Mo(NO)/Mo(111) | optB88-vdW//rev-vdW-DF2 (remark: the same calculation in rev-vdW-DF2 missed its lab check; some starts fell apart, so it may be short-lived) | formation energy referenced to solid Mo and gas-phase NH₃, H₂O and H₂ 1.00 eV
gas-phase dissociative electron attachment e⁻ + Ru(MeCp)(NH2) → Ru(MeCp) + NH2⁻ | r2SCAN-D4//ωB97X-D3(BJ) (remark: not checked against measurements) | thermochemical threshold at 0 K 3.48 eV
Cu_2 on H-terminated Ge(100)-(2×1), one H per dimer atom, putative global minimum, unreacted with the surface | rev-vdW-DF2 (remark: the same calculation in r2SCAN+rVV10 missed its lab check; rests on an intact structure that is metastable against reacting with the surface) | energy per atom above the bulk-metal reference 1.48 eV | E_b = (E_slab + n E_atom − E_cluster/slab)/n 2.11 eV
S substituting for Sc at the Σ5 (310)[001] symmetric tilt grain boundary in L12 Al3Sc, one solute atom per 1.06 nm² | GGA-PBEsol (remark: not checked against measurements) | solute-induced change in the work of separation per solute atom in the Rice-Wang model, solute staying where cleavage leaves it (negative = embrittling) -1.02 eV
pristine NiSi(010) in the Pnma setting with b as the smallest lattice parameter, N atom (in N2; bonded to N, and to Ni of the surface) of reacted N2O (split into N2 (on Ni) and O (on Si)), adsorption density 0.89 nm⁻² | PBEsol ΔSCF on r2SCAN+rVV10 geometries (remark: its lab check passed, but had no case like this; the thin slab distorts; the surface is metastable, as it has a lower form; other products may be lower) | N 1s BE (vs. E_F, one-point calibration to experiment) 400.45 eV
3C-SiC:Al (F-43m, [Al] = 1.5×10²¹ cm⁻³, 3.12% of C sites), periodic dopants in the neutral charge state, lattice vectors of the r2SCAN-relaxed undoped host, spin-orbit effects omitted | LAK on r2SCAN geometries (remark: not checked against measurements; the valence band edge is ill-defined) | shift of the lowest majority-spin VBM-derived level upon doping -0.295 eV | majority-spin VB edge spectral weight in the lowest split component 74 % | majority-spin VB edge shift (doped − undoped), second-lowest split level 1.228 eV | host VBM character of the second-lowest VBM-derived majority-spin level 22 %
conversion of HBr + Zr(OH)₃(OZr(OH)₃) to ZrBr(OH)₃ + Zr(OH)₄ in water, solutes in molecular (undissociated) form, 1 M in pure water, implicit solvation only | LC-ωPBE-D3(BJ)/SMD//B3LYP-D4 (remark: checked against only a few measurements) | ΔG at 25 °C -35.9 kJ mol⁻¹
Te-substituted rutile TiO₂ (1 Te_Ti per 8-f.u. cell), stress-free, space group Cm, the ideal rutile cell's axes a ≤ b | GGA-PBEsol (remark: not checked against measurements; functionals disagree on whether it's polar; undoped rutile TiO2 comes out much too soft; includes local shifts around the defects) | average polar displacement of Ti along a 0.000 Å | average polar displacement of Ti along b 0.000 Å | mean Ti polar displacement along the c axis 0.007 Å
adsorbate-free W (110) facet, C atom (in C8H8O2Ru; bonded to 2 H and 2 C; one of 2 alike) of reacted tricarbonyl(1,3-cyclohexadiene)ruthenium (split into C8H8O2Ru (on W) and CO (on W)), adsorption density 0.88 nm⁻² | r2SCAN on r2SCAN+rVV10 geometries (remark: other products may be lower; a charge-transfer final state, so the main line may lie higher) | Q_Bader of C (final state, incl. core-hole charge) -1.08 e | Bader electrons gained by the adsorbate upon core-hole creation (overestimates the charge transfer) 0.80
HfZrO4 (Pc), Cu on Hf's site, polar orthorhombic phase, Hf and Zr in alternate (001) planes, charge -2, spin 1/2, about C1 symmetry, nucleus: Hf with 7 O at 2.04 to 2.30 Å, 3.65 Å from the atom with the most spin | r2SCAN on HSE06 geometries (remark: hardly checked against measurements for such a metal; the isotropic part lacks core polarization) | ¹⁷⁷Hf isotropic hyperfine parameter a_iso 3.01 MHz | dipolar ¹⁷⁷Hf hyperfine coupling constant T (A∥ = a_iso + 2T) 0.63 MHz
Ru (#194), foreign Si atom on the (0001) crystal face, unreconstructed vicinal (011̄9) surface, close-packed A-type step (square microfacet), alternating A and B steps, average terrace width 10.5 Å, one Si per 8.1 Å of step length, relative to Si substituting for a surface-layer Ru atom at the terrace center | RPBE on rescaled PBEsol geometries (remark: not checked against measurements) | E_site (solute replacing Ru at the step edge) -0.35 eV | site energy for substitution of a top-layer Ru atom at the foot of the step 0.41 eV | site energy of the solute adsorbed at the step, with a bulk reservoir for the extra ruthenium atom -0.30 eV | E_site (solute adatom on the terrace, μ_Ru = E_bulk per atom) 0.75 eV
isolated Al adatom on the bare GaN(101̄0) surface, not reacted with the substrate | GGA-PBEsol (remark: the same calculation in r2SCAN+rVV10 missed its lab check) | −E_ads, relative to the free atom (positive for stable adsorption) 2.95 eV